Simulation summary

With HSE06, we obtain for the scheelite-type YVO₄ (001) surface (I4₁/a, tetragonal) (terminated by 2 O over YV, from the bulk band edges) an ionisation energy of 8.3 eV.